Simulation summary

* wurtzite GaN [P63mc], K atom occupying a Ga lattice site, charge 0, spin 1, about Cs symmetry, nucleus: Ga with 4 N at 1.92 to 1.94 Å, 1.94 Å from the atom with the most spin, mean of 2 alike: DD-PBE0 on HSE06 geometries (remark: the isotropic part lacks core polarization) ⁶⁹Ga isotropic hyperfine coupling -43.4 MHz, anisotropic part (A∥ − a_iso)/2 of the ⁶⁹Ga hyperfine interaction -0.62 MHz